DFT results

elementary step Mo(CH2CHCHCH2)3* → Mo(CH2CHCHCH2)2(CH2CHCCH2)* + H* on H-covered Mo(110) with 11.4 preadsorbed H atoms per nm², supercell area of 1.75 nm²
functional: RPBE//rev-vdW-DF2
remark: the clean surface was searched harder than the layer
energy of the transition state less that on the clean surface, both relative to the gas: 3.16 eV

the reaction CH3CH2OH* → CH3CHOH* + H* on Ru(0001) precovered with 2.0 CH2CHCHCH2 per nm², 1.02 nm² cell
functional: RPBE//rev-vdW-DF2
remark: it binds differently on the clean surface
energy of the transition state less that on the clean surface, both relative to the gas: 0.38 eV

reaction Rh(acac)(CO)2* → Rh(CH3C(O)CHC(CH2)O)(CO)2* + H* on Rh(211) precovered with 5.6 Al per nm², 1.78 nm² cell, acac: acetylacetonate
functional: optB88-vdW//rev-vdW-DF2
remark: the same calculation in rev-vdW-DF2 missed its lab check on clean surfaces' barriers; the clean surface's value is doubtful; it binds differently on the clean surface
energy of the transition state less that on the clean surface, both relative to the gas: -0.89 eV

the reaction SiH3CH3* → CH3* + SiH3* on Si-terminated C54-TiSi2(111) precovered with 10.3 Cl per nm², 1.36 nm² cell
functional: rev-vdW-DF2
remark: this method missed its lab check on clean surfaces' barriers; the layer has a lower arrangement that the search missed; the barrier may be too high, as the path starts above the reactants' lowest state; the surface itself rearranges; counts from the reactant's rearranged layer; the top may be too high, as its layer is in a higher form than the reactant's; may include a further rebuilding of the surface; it binds differently on the clean surface
energy of the transition state less that on the clean surface, both relative to the gas: 2.10 eV